First-principles data

Q: What does DFT-HSE06 give for the La_Zr defect in monoclinic O2Zr (charge +2, spin 3/2, about C1 symmetry, nucleus: O with 1 O at 2.10 Å and 4 Zr at 2.22 to 2.45 Å, 8.09 Å from the atom with the most spin) (remark: a lower, rearranged state exists)?
A: The l = 1 component of the spin population in the atom's PAW sphere is 0.391 electrons.

Task: estimate the DFT-HSE06 result for N on O's site next to interstitial Na in α-quartz SiO2 (space group P3221) (charge +1, spin 1/2, about C1 symmetry, nucleus: O with 2 Si at 1.60 to 1.62 Å, 2.68 Å from the atom with the most spin).
Answer: l = 1 component of the spin population in the atom's PAW sphere 0.032 electrons